Simulation summary

* C22H32S4 in P-1: r2SCAN+rVV10 m_h* (5° from a*) 0.74 mₑ, hole effective mass at 5° from the b axis 6.1 mₑ
* MnMg2YH8 in P-3m1: DFT-r2SCAN hole eff. mass (ab plane) 4.3 mₑ, effective mass of holes in the c direction 1.7 mₑ
* CaMg2SnCl8 in P2/m: r2SCAN+rVV10 hole mass m_h at 2 degrees from [10−1] 0.54 mₑ, b-axis hole mass m_h,b 1.6 mₑ, hole mass m_h at 5 degrees from [101] 12 mₑ
* ThLi2K2Se4 in C2/m: r2SCAN+rVV10 hole mass m_h at 18 degrees from [10−1] 1.4 mₑ, b-axis hole mass m_h,b 1.7 mₑ, hole mass m_h at 21 degrees from [101] 2.8 mₑ
* UCa2Na2S6 in C2/m: r2SCAN+rVV10 hole mass m_h at 8 degrees from [101] 1.7 mₑ, b-axis hole mass m_h,b 2.5 mₑ, hole mass m_h at 9 degrees from [10−1] 8.5 mₑ
* Pb5TeO8 in P21/c: DFT-r2SCAN hole mass m_h at 21 degrees from [101] 1.7 mₑ, hole mass m_h at 14 degrees from [10−1] 2.6 mₑ, b-axis hole mass m_h,b 6.4 mₑ
* MnCoNiLi3O6 in C2: r2SCAN+U m*_h (∥ [101]) 2.7 mₑ, b-axis hole mass m_h,b 2.8 mₑ, hole mass m_h at 2 degrees from [10−1] 24 mₑ
* GaNi3Li2O8 in C2/m: r2SCAN+U hole mass m_h at 25 degrees from [101] 1.1 mₑ, b-axis hole mass m_h,b 2.3 mₑ, hole mass m_h at 11 degrees from [10−1] 5.2 mₑ